Calculated properties

formula & symmetry & theory & quadrupole coupling size (Bi) [MHz] & highest NQR line (Bi) [MHz] \\
\hline
La5RuBi2 & Pnma & r2SCAN+rVV10 & 127 & 20.8 \\